Task: estimate the PBEsol result for ZrMo2SiC4 [P3m1] (ε_biax = +1% in the (11-20) plane).
Answer: volume 12.8 Å³ per atom

Q: What does MACE-MPA-0 (machine-learned potential) give for Co2Cu2GaSb [P-6m2]?
A: The heat of formation is 0.03 eV atom⁻¹.